gas-phase dissociative ionization e⁻ + GeCl2(OMe2) → GeCl2⁺ + Me2O + 2 e⁻; B2GP-PLYP-D3(BJ)//ωB97X-D3(BJ) (remark: not checked against measurements); minimum energy thermochemically required for the reaction at 0 K: 10.80 eV
gas-phase dissociative ionization e⁻ + HfF(NMe2)3 → HfF(NMe2)2 + NMe2⁺ + 2 e⁻; PBE0-D3(BJ)//ωB97X-D3(BJ) (remark: not checked against measurements; a ground state's spin is unsure; the ion is taken intact, though it has a lower isomer); minimum energy thermochemically required for the reaction at 0 K: 12.60 eV
electron-induced loss of a singly charged bromine cation from gas-phase RuClBr3 leaving neutral RuClBr2 and 2 free electrons; B2GP-PLYP-D3(BJ)//ωB97X-D3(BJ) (remark: not checked against measurements); minimum energy thermochemically required for the reaction at 0 K: 14.02 eV
the gas-phase ion-pair formation e⁻ + GaMe2(NHtBu) → GaMe(NHtBu)⁺ + CH3⁻ + e⁻; B2GP-PLYP-D3(BJ)//ωB97X-D3(BJ) (remark: not checked against measurements); minimum energy thermochemically required for the reaction at 0 K: 9.04 eV
gas-phase dissociative ionization e⁻ + Htriaz → (CH3)2CHNN + NHiPr⁺ (rearranged) + 2 e⁻, parent molecule: 1,3-diisopropyltriazene; r2SCAN-D4//ωB97X-D3(BJ); minimum energy thermochemically required for the reaction at 0 K: 6.73 eV
electron-induced loss of a singly charged fluorine cation from gas-phase SnF3 leaving neutral SnF2 and 2 free electrons; ωB97M-V//ωB97X-D3(BJ) (remark: not checked against measurements); minimum energy thermochemically required for the reaction at 0 K: 20.00 eV
Mo(CO)5⁺ + PF3⁻ channel in the electron-impact ion-pair dissociation of gas-phase Mo(CO)5(PF3); ωB97M-V//ωB97X-D3(BJ) (remark: not checked against measurements; far from the other functionals); minimum energy thermochemically required for the reaction at 0 K: 9.81 eV
CHCl + F⁻ channel of DEA to gaseous CHFCl; ωB97M-V//ωB97X-D3(BJ) (remark: not checked against measurements; a ground state's spin is unsure); minimum energy thermochemically required for the reaction at 0 K: 1.47 eV
the gas-phase ion-pair formation e⁻ + PdBr → Pd⁺ + Br⁻ + e⁻; B2GP-PLYP-D3(BJ)//ωB97X-D3(BJ) (remark: not checked against measurements; includes a large, rough spin-orbit shift); minimum energy thermochemically required for the reaction at 0 K: 7.42 eV
the gas-phase dissociative ionization e⁻ + Ni(CO) → Ni + CO⁺ + 2 e⁻; CCSD(T)//ωB97X-D3(BJ) (remark: not checked against measurements; some of this molecule's thresholds have a large triples correction); minimum energy thermochemically required for the reaction at 0 K: 16.01 eV
SiCl3⁻ + I dissociation channel of electron attachment to an isolated SiCl3I molecule; r2SCAN-D4//ωB97X-D3(BJ) (remark: not checked against measurements); minimum energy thermochemically required for the reaction at 0 K: 0.27 eV
the gas-phase ion-pair formation e⁻ + Ge(OH)(OtBu) → Ge(OtBu)⁺ + OH⁻ + e⁻; ωB97M-V//ωB97X-D3(BJ) (remark: not checked against measurements); minimum energy thermochemically required for the reaction at 0 K: 8.91 eV
gas-phase dissociative ionization e⁻ + iPr-fmd → CH3CHNCHNCH(CH3)2 + CH3⁺ + 2 e⁻, parent molecule: the neutral radical of the N,N'-diisopropylformamidinato ligand; ωB97M-V//ωB97X-D3(BJ) (remark: not checked against measurements); minimum energy thermochemically required for the reaction at 0 K: 10.84 eV
the gas-phase dissociative electron attachment e⁻ + ZrCl2(OMe)2 → ZrCl2(OMe) + OCH3⁻; B2GP-PLYP-D3(BJ)//ωB97X-D3(BJ) (remark: not checked against measurements); minimum energy thermochemically required for the reaction at 0 K: 3.53 eV
NbCl⁺ + F + 2e⁻ channel in electron ionization of gaseous NbFCl; B2GP-PLYP-D3(BJ)//ωB97X-D3(BJ) (remark: not checked against measurements); minimum energy thermochemically required for the reaction at 0 K: 13.63 eV
the gas-phase dissociative ionization e⁻ + PdBr → Pd + Br⁺ + 2 e⁻; PBE0-D3(BJ)//ωB97X-D3(BJ) (remark: not checked against measurements; includes a large, rough spin-orbit shift); minimum energy thermochemically required for the reaction at 0 K: 14.29 eV
gas-phase dissociative electron attachment e⁻ + Ir(hfac)(CO)2 → Ir(CO)2 + hfac⁻, hfac: hexafluoroacetylacetonato; PBE0-D3(BJ)//ωB97X-D3(BJ) (remark: not checked against measurements); minimum energy thermochemically required for the reaction at 0 K: 0.71 eV
gas-phase dissociative ionization e⁻ + MoCl3(OtBu) → MoCl2(OtBu)⁺ + Cl + 2 e⁻; ωB97M-V//ωB97X-D3(BJ) (remark: not checked against measurements); minimum energy thermochemically required for the reaction at 0 K: 11.09 eV
gas-phase dissociative electron attachment e⁻ + Ga(allyl)Me2 → Ga(allyl)Me⁻ + CH3; ωB97M-V//ωB97X-D3(BJ) (remark: not checked against measurements); minimum energy thermochemically required for the reaction at 0 K: 1.88 eV
gas-phase dissociative electron attachment e⁻ + Ta(NEt)I3 → TaI3 + NEt⁻; r2SCAN-D4//ωB97X-D3(BJ) (remark: not checked against measurements; a ground state's spin is unsure); minimum energy thermochemically required for the reaction at 0 K: 5.88 eV
gas-phase dissociative electron attachment e⁻ + RhCp(CO)(PH3) → Rh(CO)(PH3)⁻ + Cp; ωB97M-V//ωB97X-D3(BJ) (remark: not checked against measurements); minimum energy thermochemically required for the reaction at 0 K: 2.38 eV
gas-phase dissociative electron attachment e⁻ + GeMe(OH)3 → Ge(OH)3 + CH3⁻; r2SCAN-D4//ωB97X-D3(BJ) (remark: not checked against measurements); minimum energy thermochemically required for the reaction at 0 K: 3.30 eV
the gas-phase dissociative ionization e⁻ + RuOBr → RuO + Br⁺ + 2 e⁻; B2GP-PLYP-D3(BJ)//ωB97X-D3(BJ) (remark: not checked against measurements; a ground state's spin is unsure); minimum energy thermochemically required for the reaction at 0 K: 14.77 eV
gas-phase dissociative ionization e⁻ + Rh(C4H6) → Rh + 1,3-C4H6⁺ + 2 e⁻, ligand: butadiene; B2GP-PLYP-D3(BJ)//ωB97X-D3(BJ) (remark: not checked against measurements; a ground state's spin is unsure; an atom's spin-orbit lowering may be too small); minimum energy thermochemically required for the reaction at 0 K: 10.98 eV